ceria (CeO2) (space group Fm-3m, cubic), +3% shear strain between [001] and [110] | PBEsol | static relative permittivity: 28.1; vs expt.: unstrained CeO2 (Fm-3m): static permittivity 21.2
LiCu2VSe4 (space group P-42m, tetragonal) | HISS+SOC | c33: 34.08 GPa | c44: 5.15 GPa | ν_VRH: 0.275
CdSc2S4 (space group P-42m, tetragonal) | N12 | electron band mass: 0.45 m_e
Na2AgAsO4 (space group I-4, tetragonal) | BEEF-vdW | hole conductivity effective mass (directional harmonic mean): 2.552 m_e
Mg2NiAl3 (space group P63/mmc) | PET-OMat-S (machine-learned potential) | formation energy per atom: -0.23 eV/atom
Pb3SnS2Te2 (space group P3m1), at 6 GPa | r²SCAN | density of states N(E) averaged over approximately EF ± 0.2 eV: 0.353 states/eV per atom
VMo3 (space group Fm-3m, cubic) | r²SCAN+rVV10 | formation energy per atom: -0.11 eV/atom
Zr2RhZn (space group Fm-3m, cubic) | optPBE-vdW | frequency of the lowest Γ-point optical mode (negative values denote imaginary frequencies): 70.94 cm⁻¹
V2ReCuAs2 (space group Imma, orthorhombic) | LDA | density of states N(E) averaged over approximately EF ± 0.4 eV: 0.556 states/eV per atom
Cu2CdSnSSe3 (space group Cm, monoclinic), +1% uniaxial strain along [010] | r²SCAN | frequency of the lowest Γ-point optical mode (negative values denote imaginary frequencies): 50.77 cm⁻¹
FeSi (space group P6/mmm), on the lattice of FeGe | HISS | density of states N(E) averaged over approximately EF ± 0.2 eV: 0.251 states/eV per atom | spin polarisation near the Fermi level: 1.64 % | largest local spin magnetic moment μ_spin: 2.988 μB
TiP2O6F2 (space group P-3m1, trigonal), +1.5% biaxial strain in the (0001) plane | DD-RSH-CAM | calculated electronic band gap: 6.52 eV
C2BiO3 (space group C2/m, monoclinic) | MACE-MPA-0+D3(BJ) (machine-learned potential) | formation energy per atom: -0.98 eV/atom
Sc3In3GaN7 (space group R3m, rhombohedral) | HSE06 | calculated electronic band gap: 2.16 eV
Au3In4 (space group R-3m) | rev-vdW-DF2 | density of states N(E) averaged over approximately EF ± 0.2 eV: 0.367 states/eV per atom
L10 TaIr, +0.5% uniaxial strain along [100] | mBEEF | calculated electronic band gap: 0.00 eV
SrRhZn (space group Imma, orthorhombic) | PBEsol | density of states N(E) averaged over approximately EF ± 0.2 eV: 0.472 states/eV per atom | polycrystalline shear modulus in the Voigt-Reuss-Hill approximation: 29.55 GPa | E_Hill: 79.09 GPa | Drude plasma energy ħω_p averaged over directions: 3.261 eV | product of resistivity and electron mean free path, averaged over directions: 21.42 10⁻¹⁶ Ω m² | ν_VRH: 0.338
Pb2HfTiO6 (space group Imm2, orthorhombic) | PBEsol+U | electron band mass: 0.37 m_e
Ba2LaTaSe6 (space group R-3) | HSE06 | frequency of the lowest Γ-point optical mode (negative values denote imaginary frequencies): 17.49 cm⁻¹
SnGe3SSe3 (space group R3m, rhombohedral) | PET-OMat-S (machine-learned potential) | frequency of the lowest Γ-point optical mode (negative values denote imaginary frequencies): 43.35 cm⁻¹
Cs2TeCl4Br2 (space group I4/mmm, tetragonal) | WC | formation energy per atom: -1.49 eV/atom
YGa3N4 (space group Pmm2, orthorhombic) | r²SCAN | formation energy per atom: -0.79 eV/atom
In3AlPAs3 (space group Pmm2), at 2 GPa | HSE06 | calculated minimum direct energy gap: 1.210 eV
Ti2AlRh (space group P4/mmm, tetragonal) | r²SCAN (remark: without LO-TO splitting) | highest Γ-point phonon frequency: 367 cm⁻¹